DFT results

Within r²SCAN, MnRhAl$_{2}$ (space group P4/mmm, #123) is found to have a net magnetic moment μ of 0.65 Bohr magnetons per atom.
Within r2SCAN+rVV10, C$_{8}$H$_{7}$NO$_{2}$ (space group P2$_{1}$, #4) is found to have a C 2p orbital occupancy per atom of 2.7, a mean energy of the filled carbon 2p states measured from the valence band edge of -5.14 eV, a H 1s orbital occupancy per atom of 0.7, a mean energy of the filled hydrogen 1s states measured from the valence band edge of -6.26 eV, an O 2p orbital occupancy per atom of 4.6 and a mean energy of the filled oxygen 2p states measured from the valence band edge of -3.50 eV.
Li$_{2}$AcAlO$_{4}$ (space group I$\bar{4}$2m, #121) was studied in r2SCAN shifted to the HSE06 gap, where its static refractive index n(0) equals 1.81, its clamped-ion dielectric permittivity ε(∞) equals 3.26, its n at 589 nm equals 1.83, its birefringence Δn at long wavelengths equals 0.032, its optical anisotropy Δn (589 nm) equals 0.035 and its Abbe's number equals 52.
Ni$_{2}$RuInC (space group P4/mmm, #123) was studied in r²SCAN, where its average interband ε₂ between 800 and 2500 nm equals 23.